Simulation summary

crystal	symmetry	case	functional	remark	result
HfZr5In4	P4/mmm	(110) surface, 6.6 Å film	PBEsol	-	electronic DOS in a window of about ±0.2 eV centered on the Fermi energy 1.194 states/eV per atom
Hf2PtGa2	C2/m	-	HSE06	-	electronic DOS in a window of about ±0.2 eV centered on the Fermi energy 0.555 states/eV per atom
La6SbBi5(010) slab	#12	thickness t = 6.9 Å	r2SCAN+D4	doubtful	electronic DOS in a window of about ±0.2 eV centered on the Fermi energy 0.444 states/eV per atom
Hf2Ni4ZnAl	#164	-	LDA	-	electronic DOS in a window of about ±0.2 eV centered on the Fermi energy 0.649 states/eV per atom
LaPtRhGe2	P4/nmm	(100) surface, 8.5 Å film	HSE06	-	electronic DOS in a window of about ±0.2 eV centered on the Fermi energy 0.494 states/eV per atom
MoRuAl(110) slab	#107	thickness t = 10.4 Å	PBEsol	-	electronic DOS in a window of about ±0.2 eV centered on the Fermi energy 0.609 states/eV per atom
Sr3MgIn2(110) slab	#123	thickness t = 5.7 Å	vdW-DF-cx	-	electronic DOS in a window of about ±0.2 eV centered on the Fermi energy 0.882 states/eV per atom
NbAu2	P6/mmm	-	rev-vdW-DF2	-	electronic DOS in a window of about ±0.2 eV centered on the Fermi energy 0.315 states/eV per atom; average electron speed at the Fermi level 6.147 10⁵ m/s
Y2ZrZn3(10-10) slab	#164	thickness t = 16.8 Å	AM05	-	electronic DOS in a window of about ±0.2 eV centered on the Fermi energy 1.040 states/eV per atom
Ti2W2CN(100) slab	#119	thickness t = 6.3 Å	vdW-DF	-	electronic DOS in a window of about ±0.2 eV centered on the Fermi energy 0.696 states/eV per atom
Sc2PdCuAl4(010) slab	#38	thickness t = 10.3 Å	rev-vdW-DF2	-	electronic DOS in a window of about ±0.2 eV centered on the Fermi energy 0.521 states/eV per atom
PtNi4Cu4(100) slab	#139	thickness t = 7.6 Å	PBEsol	-	electronic DOS in a window of about ±0.2 eV centered on the Fermi energy 1.174 states/eV per atom; electron spin polarization in an energy window around EF -56.44 %; maximum site-projected spin moment 0.635 Bohr magnetons